Computed values

Task: estimate the RPBE//rev-vdW-DF2 result for the elementary step CH3OH* → CH3O* + H* on O-covered Ir(111) with 9.7 preadsorbed O atoms per nm² (in-plane cell area 1.03 nm²) (remark: not checked against measurements; the layer rearranges into a higher form than its reference, and a lower one may exist; the search may have missed a lower arrangement of the layer).
Answer: ΔrE for separately adsorbed species 1.10 eV

Q: What does harmonic transition-state theory on r2SCAN+rVV10//rev-vdW-DF2 give for the reaction W(cyclo[CCHCHCHCH])(Cp)* → W(Cp)* + cyclo[CCHCHCHCH]* on W(110) (remark: the same calculation in rev-vdW-DF2 missed its lab check on barriers; an adsorbate's ring lies on the surface, and has nearly left its metal)?
A: The log10(k1/s⁻¹), forward step, T = 200 °C is 2.1, the log10(k1/s⁻¹), forward step, T = 300 °C is 4.0 and the log10(k1/s⁻¹), forward step, T = 400 °C is 5.4.

Q: What does binary-encounter-Bethe (BEB) theory on G0W0 levels//ωB97X-D3(BJ) give for gaseous B(NH2)2 (name: diamidoboron) (remark: not checked against measurements)?
A: The ⟨σ_ion v⟩ for Maxwellian electrons at kT_e = 2 eV is 4.2e-16 m³/s, the ⟨σ_ion v⟩ for Maxwellian electrons at kT_e = 3 eV is 2.5e-15 m³/s, the ⟨σ_ion v⟩ for Maxwellian electrons at kT_e = 5 eV is 1.3e-14 m³/s and the ⟨σ_ion v⟩ for Maxwellian electrons at kT_e = 10 eV is 5.8e-14 m³/s.

Q: What does DFT-HSE06 give for interstitial H in amorphous In2O3 (in cells of 150 atoms) (remark: a learned potential made the glass; not checked against measurements)?
A: The std. dev. over sites of the lowest single-hop barrier for the proton to move to another O, charge +1 is 0.25 eV.

Task: estimate the HSE06 ΔSCF on r2SCAN+rVV10 geometries result for an Al atom (in C2H6AlO; bonded to O and C, and to 2 O of the surface) of the adsorbed product of the step O-AlMe2* + N2O → O-AlMe(OMe)* + N2 (earlier: AlMe3 monomer binds at O-H and loses Me as CH4) on α-cristobalite SiO2(101) surface with 4.9 single silanol groups per nm² (at a coverage of 0.61/nm²) (remark: its lab check passed, but had no case like this; its calibration, in a metal, may not carry over; the product may have lower forms).
Answer: Al 2p3/2 binding energy (referenced to the vacuum level of the adsorbate-free surface, calibrated to one measured line) 79.53 eV

Task: estimate the HSE06 on r2SCAN geometries result for bulk AlAs (F-43m) in which C substitutes for 6.25% of the Al (N_C = 1.4×10²¹ cm⁻³) (neutral dopants in a periodic supercell, undoped r2SCAN lattice parameters, without SOC) (remark: not checked against measurements).
Answer: calculated EC − EV of the undoped host 2.085 eV and calculated doping-induced change in the separation of the host-like conduction and valence band edges -0.060 eV

Task: estimate the r2SCAN on HSE06 geometries result for the (Mg_Ga–N_O) defect complex in beta-Ga2O3 (charge +3, spin 1/2, on the O site with 3 Ga at a mean 1.91 Å and the Ga site with 6 O at a mean 2.00 Å, about C1 symmetry, nucleus: O with 1 N at 1.34 Å and 2 Ga at 2.03 to 2.25 Å, 1.34 Å from the atom with the most spin) (remark: in a test radical the isotropic part was over 25% off the all-electron value).
Answer: isotropic part of the ¹⁷O hyperfine tensor -24.2 MHz and ¹⁷O anisotropic HFCC A_aniso (A∥ = A_iso + 2A_aniso) -26.2 MHz

Q: What does DFT-r2SCAN give for a Zn atom (bonded to 4 O; 3.53 Å from the defect) (the lower in shift of 2 such) at an O vacancy (charge 0; the missing O was bonded to 3 In; nearest metals In at 1.9 Å, In at 2.0 Å, In at 2.6 Å, Ga at 2.7 Å and Ga at 3.2 Å) in amorphous In-Ga-Zn oxide (In:Ga:Zn = 2:1:3) (remark: not checked against measurements; a learned potential made the glass; with the core hole its sign may differ)?
A: The Zn 1s XPS binding energy shift (initial-state approximation) referenced to the mean of all Zn sites in the defect-free film is -0.27 eV and the initial-state chemical shift of the Zn 1s XPS binding energy from the same atom's defect-free value is 0.00 eV.